With r²SCAN, we obtain for GaNi5Fe2 (space group Fmmm) an ε1 at 633 nm of -7.0 and an imaginary part of the dielectric function at 633 nm of 25.
Calculations on AuScAs2 (space group P4/nmm) with r²SCAN yield an ε1 at 633 nm of -2.5 and an imaginary part of the dielectric function at 633 nm of 22.
Calculations on ordered Hg0.2Cd0.8Po (space group R3m) with r²SCAN+rVV10 yield an ε1 at 633 nm of 13 and an imaginary part of the dielectric function at 633 nm of 10.
With r²SCAN, we obtain for In3Ni2Y (space group P6/mmm) an ε1 at 633 nm of 4.3 and an imaginary part of the dielectric function at 633 nm of 17.
With r²SCAN, we obtain for AlPt6Pd (space group P4/mmm) an ε1 at 633 nm of -14 and an imaginary part of the dielectric function at 633 nm of 21.
With r²SCAN, we obtain for Al2TaSc (space group P4/mmm) an ε1 at 633 nm of 1.5 and an imaginary part of the dielectric function at 633 nm of 21.
Calculations on Pd3La2Si5 (space group Ibam) with r²SCAN yield an ε1 at 633 nm of 2.2 and an imaginary part of the dielectric function at 633 nm of 18.
Calculations on Al7Ag2CaSr2 (space group R-3m) with r²SCAN yield an ε1 at 633 nm of -8.4 and an imaginary part of the dielectric function at 633 nm of 20.
Calculations on SnAg5Mg4 (space group P4/mmm) with r²SCAN yield an ε1 at 633 nm of -21 and an imaginary part of the dielectric function at 633 nm of 23.
With r²SCAN, we obtain for Zn4YSr2Si4 (space group Immm) an ε1 at 633 nm of 11 and an imaginary part of the dielectric function at 633 nm of 14.
Calculations on Rh3CoV2 (space group Cmmm) with r²SCAN yield an ε1 at 633 nm of -5.9 and an imaginary part of the dielectric function at 633 nm of 45.
Calculations on Co3CrZr2 (space group R-3m) with r²SCAN yield an ε1 at 633 nm of -2.1 and an imaginary part of the dielectric function at 633 nm of 31.
With r²SCAN, we obtain for Ni2Al5 (space group C2/c) an ε1 at 633 nm of -0.77 and an imaginary part of the dielectric function at 633 nm of 36.
With r²SCAN, we obtain for IrCr2B2 (space group Immm) an ε1 at 633 nm of 8.2 and an imaginary part of the dielectric function at 633 nm of 24.
With r²SCAN, we obtain for AgVSb (space group P4/nmm) an ε1 at 633 nm of 3.1 and an imaginary part of the dielectric function at 633 nm of 17.
With r²SCAN, we obtain for SnPd2LaSb (space group P4/nmm) an ε1 at 633 nm of -1.8 and an imaginary part of the dielectric function at 633 nm of 16.
Calculations on NbHf5Si4 (space group P4/m) with r²SCAN yield an ε1 at 633 nm of 3.8 and an imaginary part of the dielectric function at 633 nm of 18.
With r²SCAN, we obtain for Mg3AgS4 (space group Pm-3m) an ε1 at 633 nm of 1.5 and an imaginary part of the dielectric function at 633 nm of 1.7.
Calculations on Zn3PdNi2 (space group P4/mmm) with r²SCAN yield an ε1 at 633 nm of -7.3 and an imaginary part of the dielectric function at 633 nm of 14.
Calculations on ZnRuSr2N (space group P4/mmm) with r²SCAN yield an ε1 at 633 nm of -6.9 and an imaginary part of the dielectric function at 633 nm of 11.
With r²SCAN, we obtain for IrNiV6 (space group Pm-3) an ε1 at 633 nm of -10 and an imaginary part of the dielectric function at 633 nm of 37.
With r²SCAN, we obtain for LaRu2B2 (space group I4/mmm) an ε1 at 633 nm of 8.5 and an imaginary part of the dielectric function at 633 nm of 13.
Calculations on Y9C4OI8 (space group Pmmn) with r²SCAN+rVV10 yield an ε1 at 633 nm of 6.6 and an imaginary part of the dielectric function at 633 nm of 2.2.
With r²SCAN, we obtain for Al3Au2Sr2 (space group C2/m) an ε1 at 633 nm of -5.4 and an imaginary part of the dielectric function at 633 nm of 17.
With r²SCAN, we obtain for AgRh2Sc3 (space group P4/mmm) an ε1 at 633 nm of -4.9 and an imaginary part of the dielectric function at 633 nm of 8.8.
With r²SCAN, we obtain for Zn2Cu3Ca (space group Cmcm) an ε1 at 633 nm of -16 and an imaginary part of the dielectric function at 633 nm of 14.
Calculations on Sn3Pd5Ca (space group Cmcm) with r²SCAN yield an ε1 at 633 nm of -8.2 and an imaginary part of the dielectric function at 633 nm of 17.
With r²SCAN, we obtain for La2RhAg (space group R-3m) an ε1 at 633 nm of -3.5 and an imaginary part of the dielectric function at 633 nm of 17.
With r²SCAN, we obtain for BaNi6Ga4 (space group P-6m2) an ε1 at 633 nm of -4.9 and an imaginary part of the dielectric function at 633 nm of 18.
With r²SCAN, we obtain for TbB12 (space group Fm-3m) an ε1 at 633 nm of 7.9 and an imaginary part of the dielectric function at 633 nm of 5.7.
With r²SCAN, we obtain for Zn2Au3Cu4 (space group P-1) an ε1 at 633 nm of -14 and an imaginary part of the dielectric function at 633 nm of 4.8.
Calculations on Sr3WN3 (space group P63/m) with r²SCAN yield an ε1 at 633 nm of 7.3 and an imaginary part of the dielectric function at 633 nm of 1.4.